Calculated properties

## silicon carbide (F-43m, no. 216), (111) coherent twin boundary, rotation twin, 3% tensile strain normal to the plane, including the work done against that constant stress
HSE06 on r2SCAN geometries results
step in an electron's potential energy across the fault (going towards the cation face): 0.094 eV

## SiO2 (amorphous, ordinary density, from bond switching), one H2O molecule, bottleneck geometry for a single cell: centre to nearest atom of the empty glass 2.4 Å, ring composition 8 Si and 8 O, shortest guest–glass separation H···O 1.85 Å
transition-state theory on r2SCAN+rVV10 results
remark: not checked against measurements; the glass is a bond-switching model; uncertain by an order of magnitude or more; a real film may be far more permeable
log10 of the permeability in mol/(m s Pa) (that cell's, dilute gas, 200 °C): -15.8
log10 of the permeability in mol/(m s Pa) (that cell's, dilute gas, 400 °C): -15.6
log10 of the permeability in mol/(m s Pa) (that cell's, dilute gas, 900 °C): -15.2

## pristine CoSi2(111) terminated by a complete Si–Co–Si triple layer, Cl atom (bonded to Si and Co of the surface) of reacted SiMeCl3 (split into CH3Cl2Si (on Co and Si) and Cl (on Co and Si)), 0.91 nm⁻² coverage
r2SCAN+rVV10 results
remark: other products may be lower
bond length Cl-Si (to the surface): 2.17 Å
bond length Cl-Co (to the surface): 2.41 Å
height above the adsorbate-free surface's top heavy atom: 1.7 Å

## hydroxylated hexagonal La2O3(0001) (10.0 OH/nm²), C atom (in C2H5S; bonded to 2 H, C and S) of the adsorbed product of the step OH* + EtSH → SEt* + H2O, 0.83 nm⁻² coverage
PBEsol ΔSCF on r2SCAN+rVV10 geometries results
remark: not checked against measurements; one of several forms of this termination; the surface is metastable, as it has a lower form; the product may have lower forms; a little less sure, as it converged slowly
core-level C 1s binding-energy shift (relative to C bonded to 2 H, C and S in gaseous EtSH): -2.29 eV